Computed values

Task: estimate the r2SCAN+rVV10 result for KInSiS₄ [No. 63].
Answer: electron mass parallel to the c-axis 0.18 m_e, b-axis electron effective mass 0.60 m_e and effective electron mass in the a direction 0.92 m_e

Q: What does r2SCAN+rVV10 give for MoSeS₃Cl [No. 2]?
A: The effective mass of electrons at an angle of 8° to the crystallographic a axis is 0.58 m_e, the effective mass of electrons at an angle of 18° to the crystallographic b axis is 1.8 m_e and the electron m* at 9° relative to the a–b plane normal is 5.7 m_e.

Q: What does r2SCAN+rVV10 give for C₃₅H₃₀BrFN₄O₄ [No. 1]?
A: The b-axis electron effective mass is 2.1 m_e.

Task: estimate the r²SCAN result for Na₃Ho₃HfS₈ [No. 166].
Answer: mn* parallel to the (001) plane 0.51 m_e and electron mass parallel to the c-axis 1.8 m_e